crystal, case, method, remark, film-interior average bond length of nitrogen bound to 4 cations [Å], average Bader charge of μ4-N in the interior of the film [e]
free-standing (100) slab of tetragonal (P42/nmc) HfO2 with 8 cation layers, "1 O replaced with 1 NH per face per 37 Å² surface unit cell, indices based on a 3.6 × 3.6 × 5.2 Å unit cell", r2SCAN+rVV10, not checked against measurements; it may have no barrier to the lower form; only metastable, 2.13, -1.65